We ran transition-state theory on ωB97M-V//r2SCAN+rVV10 on the reaction AsH3(g) → AsH2* + H* (dissociative adsorption; AsH2 goes to the Ga atom and H to the As atom) at two bonded surface atoms (bare Ga and bare As) on clean GaAs(110) surface under +1.5% in-plane strain (in-plane supercell area 1.39 nm²) (remark: r2SCAN+rVV10 missed its lab check on barriers) and found that its log10 of the rate of crossing the barrier in s⁻¹ (from the gas at 1 Torr, per free site, 400 °C) is -3.6, its log10 of the rate of crossing the barrier in s⁻¹ (from the gas at 1 Torr, per free site, 550 °C) is -2.4, its log10 of the rate of crossing the barrier in s⁻¹ (from the gas at 1 Torr, per free site, 700 °C) is -1.6, its log10 of the rate constant of crossing the barrier in s⁻¹ (from the adsorbed state, 400 °C) is 1.9, its log10 of the rate constant of crossing the barrier in s⁻¹ (from the adsorbed state, 550 °C) is 3.8 and its log10 of the rate constant of crossing the barrier in s⁻¹ (from the adsorbed state, 700 °C) is 5.1.
We ran r2SCAN with HSE06 band edges + a polaron self-interaction correction on Ca on Be's site in wurtzite BeO (space group P63mc) (remark: the carriers may be the host's own; such peaks were too low in GaN) and found that its emission peak if radiative (electron capture at charge +1) is 6.91 eV.
We ran r2SCAN on r2SCAN+rVV10 geometries on a surface O atom (bonded to H and Ga, and to In of the adsorbate; donating an H bond to O; 1.5 Å below the adsorbate-free surface's top heavy atom) beside intact adsorbed In(NMe2)3 on amorphous InGaZnO4 with 6.9 OH per nm² (coverage 0.86 per nm²) (remark: one small patch, and a learned potential made the glass; the surface is metastable, as it has a lower form) and found that its Bader charge of O (ground state) is -1.30 e and its Bader charge of O (with the core hole, counting its charge) is -0.83 e.
When an In antisite on the P site (InP) in InP (charge +2, spin 1, about C3v symmetry, nucleus: In with 4 P at 2.55 to 2.59 Å, 6.3 Å from the atom with the most spin, mean of 3 alike) is calculated with r2SCAN on HSE06 geometries (remark: the ground state is unsure), the net spin on the atom (in its Voronoi cell) is 0.011 electrons.
When Ni_Si at the Si core of the Frank partial bounding an intrinsic stacking fault in SiC (space group P6₃mc) (polytype 4H, Burgers vector b = 1/4[0001], line sense ⟨11-20⟩, fault lying in (0001), best core structure located, defects 12.3 Å apart along the core) is calculated with r2SCAN, the distance from Ni to its nearest atom (in the bulk, charge -1) is 1.97 Å, the Löwdin charge of Ni (in the bulk, charge -1) is 1.12 e and the Hirshfeld moment of Ni (in the bulk, charge -1) is 1.58 μB.
We ran r2SCAN ΔSCF on r2SCAN+rVV10 geometries on a C atom (bonded to 2 H, C and I) of intact adsorbed EtI on bare Co(0001) (coverage 1.19 per nm²) (remark: its lab check passed, but had no case like this; at best metastable, as a reacted form is lower) and found that its core-level C 1s binding energy (from the Fermi level, calibrated to one measured line) is 284.08 eV.
We ran DD-RSH-CAM on interstitial Ta in cristobalite-like GeSe2 (space group I-42d) and found that its distance from the Ta atom to its nearest neighbour, Se (charge +3) is 2.53 Å, its distance from the Ta atom to its nearest neighbour, Se (charge +2) is 2.45 Å, its distance from the Ta atom to its nearest neighbour, Se (charge +1) is 2.47 Å, its distance from the Ta atom to its nearest neighbour, Se (charge 0) is 2.49 Å, its distance from the Ta atom to its nearest neighbour, Se (charge -2) is 2.52 Å and its distance from the Ta atom to its nearest neighbour, Se (charge -3) is 2.51 Å.
When a complex of substitutional Ca on the Al site and substitutional Mg on the Al site (CaAl–MgAl) in AlN (energetically preferred configuration in each charge state) is calculated with DD-r2SCAN (remark: the spin is unsure; its two charges lie on unlike sites or axes; not checked against measurements), the transition level above valence band (0/-1) is 1.45 eV, the pressure coefficient of the transition level's height above the valence band (0/-1) is -1 meV/GPa and the pressure coefficient of the transition level's depth below the conduction band (0/-1) is 44 meV/GPa.
When Mo₃Si (space group Pm3̄n) (Cr₃Si-type phase, under pure shear stress on (001) along [110]) is calculated with PBEsol, the true shear stress (at 21% shear strain) is 20.4 GPa, the true shear stress (at 24.5% shear strain) is 21.9 GPa, the true shear stress (at 28% shear strain) is 22.5 GPa and the true shear stress (at 31.5% shear strain) is 21.9 GPa.
When the aqueous cleavage of the Si-O bond of Si(OH)3-OB(OH)2 (a cluster model of borosilicate glass) by HF with HCl (3 further explicit waters, etchant at 1 mol/L, its parts already together, an alternative to the lowest path found, associative path) is calculated with ωB97M-V/C-PCM//B3LYP-D4 (remark: this method missed its lab check), the Gibbs energy barrier at 25 °C (largest rise from the reactants or any minimum reached first) is 60.2 kJ/mol.
We ran rev-vdW-DF2 on O diffusion away from the bulk at the Al-terminated Al₃Ti(110) surface (10.0 oxygen adatoms per square nanometer (7 per cell), all left on the surface but the most weakly bound, which reaches its best buried site no deeper than 2.15 Å from its best site 2.15 to 5 Å down) (remark: not checked against measurements; the layer reconstructs the surface, and other reconstructions may be lower; not the effective barrier, as the route passes a lower minimum that would trap the atom) and found that its energy of the saddle point relative to the starting site (without zero-point energy) is 0.15 eV.
When interstitial N in Zn2SnO4 (space group P4122) is calculated with G0W0@r2SCAN + r2SCAN relaxation energies (remark: a lower state may be missing; an unsure finite-size correction; the host's gap may be too narrow; not converged with the cell's size; not checked against measurements), the transition level above valence band (+3/+2) is 1.08 eV.
We ran HSE06 ΔSCF on r2SCAN+rVV10 geometries on an O atom (bonded to C, and to Zr of the surface) of intact adsorbed dicobalt hexacarbonyl tert-butylacetylene on hydroxylated monoclinic ZrO₂ (1̄11) facet with 4.5 μ-OH groups per nm² (adsorbed at a surface density of 0.75 × 10¹⁴ per cm²) (remark: not checked against measurements; at best metastable, as a reacted form is lower; less sure, as electrons probably drifted into a level that the hole pulls down) and found that its core-level O 1s binding-energy shift (relative to O bonded to C in gaseous CCTBA) is -0.70 eV.
When RuF adsorbed on Ru/Si-terminated CsCl-type RuSi(110) precovered with 14.4 Ru per nm² (slab cell with a surface area of 0.97 nm²) is calculated with rev-vdW-DF2 (remark: the surface itself rearranges; the program warned about an electronic state), the shortest bond from adsorbate Ru to surface Ru is 2.48 Å and the Ru-F bond length within the adsorbate is 1.85 Å.
When CH₂CHC* → CHCHC* + H* on the Al-terminated D0₂₃ ZrAl₃(110) surface is calculated with harmonic transition-state theory on r2SCAN+rVV10//rev-vdW-DF2 (remark: the same calculation in rev-vdW-DF2 missed its lab check on barriers), the log10 of the forward rate constant in s⁻¹ (200 °C) is -0.6, the log10 of the forward rate constant in s⁻¹ (300 °C) is 1.8, the log10 of the forward rate constant in s⁻¹ (400 °C) is 3.4 and the log10 of the backward rate constant in s⁻¹ (300 °C, per site at unit coverages) is 0.9.
We ran TASK on r2SCAN+rVV10 geometries on 2H-WS₂:Sb (P63/mmc, [Sb] = 3.7×10²⁰ cm⁻³, 1% of S sites) (layered crystal in bulk form, neutral dopant superlattice, r2SCAN+rVV10 cell parameters of the undoped host, SOC excluded) (remark: not checked against measurements) and found that its shift of the valence band edge on doping (aligned at the host's cores) is 0.049 eV, its spectral weight kept by the valence band edge is 97 %, its share of the valence band edge on Sb is 1.5 %, its shift of the conduction band edge on doping (aligned at the host's cores) is 0.002 eV, its spectral weight kept by the conduction band edge is 98 % and its share of the conduction band edge on Sb is 0.3 %.
When the gas-phase ligand-exchange reaction TaHI₄ + AlH₃ → TaH₂I₃ + AlH₂I is calculated with transition-state theory with Eckart tunneling on r2SCAN-D4//ωB97X-D3(BJ) (remark: not checked against measurements; in ωB97M-V at 300 °C it's limited by collisions, so only an upper bound; overstated, as the saddle lies below the reactants), the log10 of the rate constant in cm³ molecule⁻¹ s⁻¹ (100 °C, high-pressure limit) is -9.4, the log10 of the rate constant in cm³ molecule⁻¹ s⁻¹ (200 °C, high-pressure limit) is -9.3, the log10 of the rate constant in cm³ molecule⁻¹ s⁻¹ (300 °C, high-pressure limit) is -9.3 and the log10 of the rate constant in cm³ molecule⁻¹ s⁻¹ (400 °C, high-pressure limit) is -9.3.
When Mg/W co-substituted HfO₂ (monoclinic, P21/c) with cation fractions of 3.12% and 3.12%, respectively (zero external stress, random alloy modelled by one Hf₃₀MgWO₆₄ SQS) is calculated with HSE06, the mean static permittivity (at fixed strain) is 17.6, the lowest principal static permittivity (at fixed strain) is 14.6, the middle principal static permittivity (at fixed strain) is 18.1 and the highest principal static permittivity (at fixed strain) is 20.0.
When the etch step (*Ge)2GeBr2 + H2O(g) → (*Ge)GeBr2(OH) + *GeH (H2O breaking the Ge-Ge back bond; once the site has reacted with 1 Br2) on Ge(111), with one Br on each top Ge atom (1.25 nm² cell) is calculated with r2SCAN+rVV10 (remark: this method missed its lab check on barriers; a barrierless path may exist; a higher saddle may lie on the way; an adsorbed atom starts beneath the surface; includes the strain of a crowded layer; other bonds change too; the saddle covers only a later part of the step), the activation barrier (from the start of the path) is 0.73 eV and the transition-state energy (relative to the separated reactants) is -1.44 eV.
When the solute element Mn at the (111)-oriented free surface of Rh (space group Fm3̄m) (vicinal (332) face without reconstruction, 12.3 Å terraces separated by close-packed B ledges (triangular microfacets), one Mn solute per 8.0 Å of ledge, replacing an outermost-layer Rh atom at the foot of the ledge) is calculated with LDA on rescaled PBEsol geometries, the magnetic moment of Mn is 2.5 μB.
We ran r2SCAN on a TaN(111) slab (space group Fm3̄m) (relaxed 1×1 slab with Ta and N terminations, thickness 17.8 Å, interlayer spacing at the cut 1.27 Å, Ta-terminated face, Ta at a depth of 2.28 Å from the outermost atom) (remark: in r2SCAN the structure is unstable, or nearly so, even before it's strained; may depend on the slab's thickness; the slab may have begun to change phase, so it may depend on the thickness; the clean faces are a reconstruction, which may need heat to form; the slab has begun to turn into another phase) and found that its outward displacement from the bulk site is 0.41 Å, its lateral displacement from the bulk site is 1.77 Å, its Bader charge is 1.76 e and its shortest Ta-N distance is 2.143 Å.
When a C atom (in CHF; bonded to H and F, and to N of the surface) of reacted CHF3 (split into CHF (on N) and 2 × F (on Si)) on clean (0001) surface of β-Si₃N₄ (adsorbed at a surface density of 0.67 × 10¹⁴ per cm²) is calculated with PBEsol ΔSCF on r2SCAN+rVV10 geometries (remark: its lab check passed, but had no case like this; the surface is metastable, as it has a lower form; other products may be lower; less sure, as electrons probably drifted into a level that the hole pulls down), the core-level C 1s binding energy (from the vacuum level of the adsorbate-free surface, calibrated to one measured line) is 293.85 eV.
When an In atom (bonded to 6 O at 2.05 to 2.43 Å) (the higher in coupling of 2 such) in a-In-Ga-O (cation ratio In:Ga = 1:1) (sample 7, generated by quenching, no defect introduced) is calculated with LAK on r2SCAN geometries (remark: such values missed their lab check, which had only other elements; a learned potential made the glass), the quadrupole coupling C_Q of ¹¹⁵In is -200 MHz.
When the reaction AlH3(N(CH3)3)* → AlH3* + N(CH3)3* on Mo(110) precovered with 3.6 N(CH3)2 per nm² (slab cell with a surface area of 1.12 nm²) is calculated with rev-vdW-DF2 (remark: this method missed its lab check on clean surfaces' barriers; the layer rearranges into a higher form than its reference, and a lower one may exist; no saddle, and the path may rise further), the energy of the proposed path's top relative to the gas-phase reactant is -0.62 eV.